Computed values

Within HSE06 on r²SCAN+rVV10 geometries, polar orthorhombic HfO₂ whose cation sites are 6.25% La and 6.25% Gd, with 3.12% of the O sites vacant to compensate (0 GPa, one Hf₂₈La₂Gd₂O₆₂ quasirandom supercell, spatially uniform +P to −P switching, cross-plane oxygen motion through Pbcm) (remark: 4f levels left out) is found to have a calculated bandgap energy (at the transition state) of 5.08 eV.
Gd-doped wurtzite AlN with Gd on 33.3% of cation sites ((0001) thin film under -1% biaxial strain, one quasirandom Al₃₂Gd₁₆N₄₈ supercell) was studied in DFT-PBEsol (remark: the same calculation in HSE06 missed its lab check; 4f levels left out), where its calculated bandgap energy (counting any defect levels) equals 2.52 eV.
tetragonal P42/nmc Hf₀.₅Zr₀.₅O₂ with Er substituting 6.25% of the cation sites and charge-compensating vacancies on 1.56% of the O sites (in-plane lattice fixed to the polar phase's (001) plane at 0% biaxial strain, most stable orientation of this phase, one Hf₁₅Zr₁₅Er₂O₆₃ special quasirandom structure) was studied in HSE06 on r²SCAN+rVV10 geometries (remark: not checked against measurements; the tetragonal cell is distorted, and is tetragonal only on average; 4f levels left out), where its calculated bandgap energy (counting any defect levels) equals 5.77 eV.
Within DFT-HSE06, polar orthorhombic (Pca21) ZrO₂ with Lu on 3.12% of the cation sites and Nb on 3.12% of the cation sites (cell and ions relaxed to zero stress, single Zr₃₀LuNbO₆₄ SQS cell) (remark: not checked against measurements) is found to have a calculated bandgap energy (counting any defect levels) of 4.77 eV.
a 4-layer stack of InSe in AbbA BccB CaaC AccA stacking (sites lettered from the bottom, anions in capitals) was studied in optB86b-vdW (remark: not checked against measurements), where its calculated bandgap energy equals 0.68 eV.
antipolar o-Hf₀.₅Zr₀.₅O₂ (Pbca) containing 6.25% La and 6.25% Y on a cation basis plus compensating V_O on 3.12% of the O sublattice (cell and ions relaxed to zero stress, single Hf₁₄Zr₁₄La₂Y₂O₆₂ SQS cell) was studied in DFT (LDA) (remark: not checked against measurements), where its calculated bandgap energy (counting any defect levels) equals 3.71 eV.
Within DFT (LDA), ZrO₂:Ce (Pca2₁, Ce on 6.25% of cation sites) (in-plane lattice fixed to the polar phase's (001) plane at -2% biaxial strain, most stable orientation of this phase, one Zr₃₀Ce₂O₆₄ special quasirandom structure) (remark: not checked against measurements) is found to have a calculated bandgap energy (counting any defect levels) of 2.18 eV.
Within HSE06 on r²SCAN+rVV10 geometries, vacancy-compensated Ga-doped Pca2₁ Hf₀.₅Zr₀.₅O₂, Ga on 6.25% of cation sites and vacancies on 1.56% of O sites (film orientation (001), biaxial strain +2%, one Hf₁₅Zr₁₅Ga₂O₆₃ SQS, switching path: uniform, via tetragonal) (remark: the tetragonal structure is distorted) is found to have a calculated bandgap energy (at the transition state) of 5.05 eV.
Within DFT-PBEsol, rutile TiO₂ ((001) epitaxial film at a biaxial misfit strain of +0.5%, I212121 phase) (remark: not checked against measurements; its symmetry isn't settled) is found to have a calculated bandgap energy of 1.89 eV.
Within HSE06 on r²SCAN+rVV10 geometries, monoclinic (P21/c) Hf0.5Zr0.5O2 with Ti on 6.25% of the cation sites (clamped to the polar phase's (111) plane at +3% biaxial strain, in its own lowest orientation, one quasi-random Hf15Zr15Ti2O64 cell) (remark: not checked against measurements) is found to have a calculated bandgap energy (counting any defect levels) of 4.81 eV.
Within HSE06 on r²SCAN+rVV10 geometries, the antipolar Pbca phase of ZrO₂ with Cr substituted on 12.5% of the cation sites and 3.12% of the O sites vacant for charge compensation (cell and ions relaxed to zero stress, single Zr₂₈Cr₄O₆₂ SQS cell) (remark: not checked against measurements) is found to have a calculated bandgap energy (counting any defect levels) of 4.22 eV.
Ba-doped anatase TiO₂ with 1 Ba on the Ti sublattice and 2 H at interstitial sites per 16 f.u. (relaxed to zero stress, lowest-energy configuration sampled, SG C2) was studied in DFT-PBEsol (remark: not checked against measurements), where its calculated bandgap energy equals 2.05 eV.
tetragonal P42/nmc Hf₀.₅Zr₀.₅O₂ with Er substituting 18.8% of the cation sites and charge-compensating vacancies on 4.69% of the O sites (cell and ions relaxed to zero stress, single Hf₁₃Zr₁₃Er₆O₆₁ SQS cell) was studied in HSE06 on r²SCAN+rVV10 geometries (remark: not checked against measurements; the tetragonal cell is distorted, and is tetragonal only on average; nearer to cubic than to tetragonal; 4f levels left out), where its calculated bandgap energy (counting any defect levels) equals 5.54 eV.
Within DFT (LDA), polar orthorhombic (Pca21) HfO2 with Lu on 12.5% of the cation sites and compensating vacancies on 3.12% of the O sites (stress-free, one quasi-random Hf28Lu4O62 cell) (remark: not checked against measurements) is found to have a calculated bandgap energy (counting any defect levels) of 3.79 eV.
Within DFT-PBEsol, polar orthorhombic (Pca21) HfO2 with Be on 3.12% of the cation sites and compensating vacancies on 1.56% of the O sites ((111) film at +2% biaxial strain, one quasi-random Hf31BeO63 cell) (remark: not checked against measurements) is found to have a calculated bandgap energy (counting any defect levels) of 4.06 eV.
polar orthorhombic Hf₀.₅Zr₀.₅O₂ whose cation sites are 12.5% Al and 6.25% Ti, with 3.12% of the O sites vacant to compensate (zero stress, single Hf₁₃Zr₁₃Al₄Ti₂O₆₂ SQS, lowest-energy unconstrained switching path found, 32 f.u. reversed) was studied in HSE06 on r²SCAN+rVV10 geometries (remark: a more distorted form of the stress-free polar phase is lower), where its calculated bandgap energy (at the transition state) equals 4.38 eV.